{"compound": "BaF6Ni2", "space_group": "P-31m, trigonal", "method": "r2SCAN+U", "other spins edge below the valence band top [eV]": 0.18, "other spins edge above the conduction band bottom [eV]": 0.33}
{"compound": "Ag2AuBa", "space_group": "R-3m, rhombohedral", "method": "DFT (r2SCAN)", "volume [Å³/atom]": 27}
{"compound": "Ba3O8Ti2Y", "space_group": "P-1, triclinic", "method": "r2SCAN+U", "volume [Å³/atom]": 15}
{"compound": "Pt2Ti", "space_group": "Cmcm, orthorhombic", "method": "DFT (r2SCAN)", "reflectance (450 nm) [%]": 59, "reflectance (550 nm) [%]": 54, "reflectance (633 nm) [%]": 51, "reflectance (650 nm) [%]": 52}
{"compound": "AtCl2Ti", "space_group": "Amm2, orthorhombic", "method": "r2SCAN+U+rVV10", "sizes of spin moments (with spin-orbit coupling, Ti) [μB]": 0.78}
{"compound": "Ho(OH)3 (holmium(III) hydroxide)", "space_group": "P6_3/m, hexagonal", "method": "r2SCAN shifted to the HSE06 gap", "refractive index at long wavelengths": 1.74, "electronic permittivity": 3.01, "refractive index at 589 nm": 1.75, "birefringence at long wavelengths": 0.020, "birefringence at 589 nm": 0.023, "Abbe number": 62}
{"compound": "MgO5SiV", "space_group": "P1, triclinic", "method": "r2SCAN+U", "energy above hull [meV/atom]": 46, "density [g/cm³]": 3.69}
{"compound": "In4MgPt2", "space_group": "R-3m, rhombohedral", "method": "DFT (r2SCAN)", "plasma frequency [eV]": 5.79, "rms Fermi velocity [×10⁵ m/s]": 8.55, "resistivity times mean free path [×10⁻¹⁶ Ω m²]": 13.3, "lowest plasma frequency [eV]": 3.78, "highest plasma frequency [eV]": 6.57, "resistivity times mean free path along best axis [×10⁻¹⁶ Ω m²]": 10.8}